DFT results

Task: estimate the optB88-vdW//rev-vdW-DF2 result for the reaction Rh(CH2CHCH2)3(g) + 3/2 H2(g) → Rh(s) + 3 CH3CHCH2(g) (remark: this method missed its lab check, putting depositions too far uphill).
Answer: electronic reaction energy -1.96 eV, reaction free energy with each gas at 1 bar (200 °C) -2.61 eV, reaction free energy with each gas at 1 bar (300 °C) -2.79 eV and reaction free energy with each gas at 1 bar (400 °C) -2.95 eV

Q: What does r²SCAN give for an extra Na atom in hydrogenated amorphous silicon carbonitride (SiCN:H) with 21% H (charge +1, mean over cells) (remark: the glass is a bond-switching model; the guest binds to a flaw of the glass in some cells)?
A: The Bader charge of Na (at the start of migration) is 0.89 e, the net spin moment (at the start of migration) is 0 μB, the distance from Na to its nearest atom (at the start of migration) is 2.41 Å and the strain energy of the glass (at the start of migration) is -0.32 eV.

Q: What does r2SCAN+rVV10 give for Yb-substituted polar orthorhombic HfO2 with Yb on 12.5% of cation sites and 3.12% of the O sites vacant to compensate it (fully relaxed, one Hf28Yb4O62 SQS, lowest unconstrained polarization switching pathway found for 32 f.u.) (remark: not checked against measurements)?
A: The switching barrier is 34.0 meV per formula unit.

Task: estimate the r2SCAN+rVV10 result for Na adatom on a free-standing 1T-PtS2 monolayer containing a single top-layer S vacancy (remark: this method missed its lab check).
Answer: binding energy (at its deepest site, against the free atom, positive if bound) 2.67 eV, energy relative to the free atom (at the transition state for passing through) 0.72 eV, energy relative to bulk Na (at its deepest site) -1.54 eV, energy relative to bulk Na (at the transition state for passing through) 1.85 eV, energy relative to an adatom on the pristine sheet (at its deepest site) -0.77 eV and energy relative to an adatom on the pristine sheet (at the transition state for passing through) 2.63 eV

Q: What does HSE06 on r2SCAN geometries give for an O atom (bonded to 2 Ga and 1 Zn at 1.83 to 2.07 Å) in amorphous InGaZnO4 of low density (4.75 g/cm³) (defect-free, quenched sample 6) (remark: such values missed their lab check; a learned potential made the glass)?
A: The quadrupole coupling C_Q of ¹⁷O is -5.23 MHz.

Task: estimate the B2GP-PLYP-D3(BJ)//ωB97X-D3(BJ) result for the splitting of a free SbFCl2 molecule into neutral SbCl2 and F fragments (remark: not checked against measurements).
Answer: bond dissociation energy at 0 K 4.59 eV

Task: estimate the r2SCAN molecular dynamics result for one impact of a neutral 15 eV Ar atom on F-passivated 2×1 Si(100) surface with each dimer atom capped by a single F (incident along the normal, aimed at a point 0.1 Å from the highest Si atom, on a line that passes 0.59 Å from F 1.5 Å above the top and 0.10 Å from Si at the top, slab at 0 K, depths below the host's highest atom, negative above it) (remark: one trajectory, not a mean).
Answer: kinetic energy of the slab (at 1.3 fs) 0.00 eV, kinetic energy of the slab (at 8.9 fs) 0.00 eV, kinetic energy of the slab (at 16.7 fs) 0.09 eV, kinetic energy of the slab (at 23.7 fs) 2.00 eV, kinetic energy of the slab (at 25.8 fs) 3.49 eV and kinetic energy of the slab (at 40.1 fs) 9.66 eV

Q: What does DD-r2SCAN give for a Ca dopant on an Al site (Ca_Al) in AlN (aluminium nitride) (lowest-energy configuration for each charge state) (remark: not checked against measurements)?
A: The lowest principal value of the elastic dipole (positive if it expands the crystal) (charge +1, Fermi level at the valence band top) is 14.6 eV, the middle principal value of the elastic dipole (positive if it expands the crystal) (charge +1, Fermi level at the valence band top) is 14.9 eV and the highest principal value of the elastic dipole (positive if it expands the crystal) (charge +1, Fermi level at the valence band top) is 21.0 eV.

Task: estimate the ωB97M-V//ωB97X-D3(BJ) result for gaseous CH3NHCH (remark: not checked against measurements).
Answer: adiabatic ionization energy 7.88 eV

Q: What does TASK give for C on Si's site near the interface of SiO2 on 4H-SiC(1-100) (1.1 Å into the 4H-SiC from interface 1, at a site bonded to 3 C + 1 O) (remark: one site in one model; includes a wider rearrangement of the stack; its rebonding leaves an atom further out short of a bond; the same calculation in HSE06 missed its lab check)?
A: The effective correlation energy U (charge +1) is 0.27 eV.

Task: estimate the HSE result for an Y dopant on a Sb site (Y_Sb) in antimonselite (antimony(III) selenide) (at the 4c position, 6 × Se at ⟨d⟩ = 2.95 Å).
Answer: distance from the Y atom to its nearest neighbour, Se (charge +2) 2.86 Å, displacement of the Y atom from the lattice site (charge +2) 0.72 Å, distance from the Y atom to its nearest neighbour, Se (charge 0) 2.87 Å, displacement of the Y atom from the lattice site (charge 0) 0.40 Å, distance from the Y atom to its nearest neighbour, Se (charge -2) 2.83 Å and displacement of the Y atom from the lattice site (charge -2) 0.45 Å

Task: estimate the RPBE//rev-vdW-DF2 result for the dissociation of adsorbed C2H5 into adsorbed C2H4 and H on the Al/Ir-terminated IrAl(110) surface (remark: not checked against measurements).
Answer: reaction energy (each species adsorbed separately) -0.49 eV

Q: What does r²SCAN give for C on Al's site next to C on Al's site in α-Al2O3 (R-3c) (charge -4, C1 symmetry, atom: the other of the defect's two C, with 1 C, 1 O and 1 Al as neighbours)?
A: The on-site force constant (stiffest axis, with all other atoms held) is 90.1 eV/Å², the on-site force constant (middle axis, with all other atoms held) is 53.3 eV/Å² and the on-site force constant (softest axis, with all other atoms held) is 12.5 eV/Å².

Task: estimate the HISS result for Sc on Si's site in α-quartz SiO2 (P3221) (net spin 1 μB at charge 0 and 0 μB at charge -1).
Answer: mass-weighted displacement ΔQ between the charge states (0/-1) 2.76 amu^½ Å and largest displacement of an atom between the charge states (0/-1) 0.24 Å

Q: What does GGA-PBEsol give for oxygen segregated at the Mo(110)∥Si-terminated 3C-SiC(111) coincidence interface (one impurity atom per 0.84 nm², near-coincidence match of 6:5 surface cells, in-plane rotation 19.5°, misfit accommodated by straining SiC 2.3% and 0.2%) (remark: the same calculation in r2SCAN missed its lab check; an idealized interface, with no sites tried inside the SiC; includes a transfer of charge that parted faces wouldn't have)?
A: The Rice-Wang change in the work of separation per solute atom (negative if embrittling) (solute on the SiC fracture surface) is -1.81 eV.

Q: What does r²SCAN give for an N dangling bond (backed by two Si) near the interface of nitrided SiO2 on Si0.75Ge0.25(110) strained to Si (0.3 Å into the amorphous SiO2 from interface 2, total charge +1, reaction: N-H → bare N + H in a nearby bond) (remark: one path at one site in one model; the atom ends bonded to another, not bare; the bonds that change differ from those named; a carrier stays in the bands, so the reacting atoms have another charge; not checked against measurements)?
A: The reverse barrier is 2.33 eV and the reaction energy (final less initial state) is 0.71 eV.

Task: estimate the B3LYP-D4/C-PCM result for the aqueous cleavage of the Si-O bond of SiF3-OSi(OH)3 (a cluster model of SiO2) by OH⁻ with N(CH3)4⁺ (3 further explicit waters, etchant at 1 mol/L, its parts already together, associative path) (remark: this method missed its lab check).
Answer: Gibbs energy rise at 25 °C (between the two points that set ωB97M-V's barrier) 73.6 kJ/mol

Q: What does LC-ωPBE-D3(BJ)/SMD//B3LYP-D4 give for the aqueous cleavage of the Si-O bond of Si(OH)2F-OSiH3 (a cluster model of SiO2) by HF (3 further explicit waters, etchant at 1 mol/L, associative path) (remark: this method missed its lab check; in ωB97M-V/SMD it lies below a neighboring minimum, so is no barrier from that side)?
A: The Gibbs energy of the second transition state relative to the separated reactants (H transfer, 25 °C) is 32.6 kJ/mol.

Q: What does r2SCAN+rVV10 give for Si dangling bond back-bonded to two Si and one O near the Al2O3/Si(001) interface (0.6 Å into the Si from interface 1, the upper (001) face of Si against Al2O3, total charge 0, reaction: Si• + HCl → Si-Cl + H) (remark: one path at one site in one model; the released atom ends up bonded, not free; the products have a lower arrangement; not checked against measurements)?
A: The energy of the final state relative to the neutral dangling bond alone and HCl in the gas is -0.11 eV.

Task: estimate the r2SCAN+rVV10 result for the reaction [C2H4O]H* + MoCl5 → [C2H4O]MoCl4* + HCl at a full inhibitor layer of ethanol (bound by EtOH → C2H5O* + ½ H2; 4.2 per nm²) on bare (111) face of platinum (simulation cell cross-section 1.67 nm²) (remark: not checked against measurements; the reference layer relaxed to a lower form).
Answer: transition-state energy (relative to the separated reactants) -0.34 eV, activation barrier (from the adsorbed state) 1.16 eV and reaction energy (from the separated reactants to the separated products) -0.51 eV

Q: What does ωB97M-V//ωB97X-D3(BJ) give for gaseous Cr(CO)4⁺ (cation of: tetracarbonylchromium) (remark: a ground state's spin is unsure)?
A: The ground-state spin multiplicity is 6.

Task: estimate the LC-ωPBE-D3(BJ)/SMD//B3LYP-D4 result for Si-Si scission by OH⁻(aq) (Si model cluster: SiH(SiH3)(OH)-SiH3) (1 M etchant, 3 more waters treated explicitly, associative channel) (remark: this method missed its lab check).
Answer: Gibbs energy of the reactant complex relative to the separated reactants (25 °C) -10.2 kJ/mol, Gibbs energy of the first transition state relative to the separated reactants (Si-O forms, 25 °C) 42.0 kJ/mol, Gibbs energy of the first intermediate relative to the separated reactants (adduct, 25 °C) 20.7 kJ/mol, Gibbs energy of the second transition state relative to the separated reactants (Si-Si breaks, 25 °C) 35.2 kJ/mol, Gibbs energy of the second intermediate relative to the separated reactants (with the bond broken and a new group on the center, 25 °C) 14.0 kJ/mol and Gibbs energy of the third transition state relative to the separated reactants (H transfer, 25 °C) 15.3 kJ/mol

Task: estimate the r2SCAN+rVV10 result for O3 adsorbed on Ru(0001), with a full layer of H in fcc hollows (coverage 0.99 per nm², intact) (remark: at best metastable, as a reacted form is lower in r2SCAN+rVV10; a bond of the surface opens).
Answer: deformation energy of the surface 1.18 eV, deformation energy of the adsorbate 1.19 eV, interaction energy of the deformed adsorbate and surface -4.02 eV, nonlocal dispersion term of the adsorption energy -0.30 eV, zero-point energy change on adsorption 0.04 eV and highest harmonic wavenumber of the adsorbate 828 cm-1

Q: What does transition-state theory on ωB97M-V//r2SCAN+rVV10 give for tricarbonyl(trimethylenemethane)ruthenium adsorbed on a full inhibitor layer of butyltrihydroxysilane (bound by Si(nBu)(OH)3 + NH2* → SiC4H11O3* + NH3; 3.4 per nm²), less one molecule per cell, on NH2/NH-terminated amorphous Si3N4 (4.3 NH2/nm², 4.3 NH/nm²) (A = 1.16 nm², P = 10 Pa) (remark: not checked against measurements; one patch of a glass that a learned potential made; the reference layer relaxed to a lower form; the slab has a lower form; with estimated vibrations)?
A: The log10 of the equilibrium fractional coverage by the intact molecule, ignoring reactions (250 °C) is -6.8.